Computed values

MoCl5 adsorbed on a full inhibitor layer of ethanol (bound by EtOH + OH* → C2H5O* + H2O; 3.4 per nm²), less one molecule per cell, on amorphous SiO2 with 4.1 OH per nm² (1.45 nm² cell) was studied in r²SCAN+rVV10 (remark: one patch of a glass that a learned potential made; the slab has a lower form), where its shortest Mo–O distance between the molecule and the surface (Mo in the molecule, O in the surface) equals 2.25 Å, its precursor Mo height relative to the top of the undisturbed layer (highest heavy atom) equals 1.5 Å and its net QTAIM (Bader) charge of the adsorbed species equals -0.09 e.

MoOCl4 adsorbed on adsorbate-free amorphous HfO2 (1.19 nm² cell) was studied in r²SCAN+rVV10 (remark: one patch of a glass that a learned potential made; the adsorbed molecule has a nearly broken bond), where its shortest Mo–O distance between the molecule and the surface (Mo in the molecule, O in the surface) equals 1.79 Å, its shortest Cl–Hf distance between the molecule and the surface (Cl in the molecule, Hf in the surface) equals 2.46 Å, its shortest O–Hf distance between the molecule and the surface (O in the molecule, Hf in the surface) equals 2.30 Å, its largest relative Mo–Cl bond length change (elongation) in the adsorbed molecule equals 24 % and its net QTAIM (Bader) charge of the adsorbed species equals -0.48 e.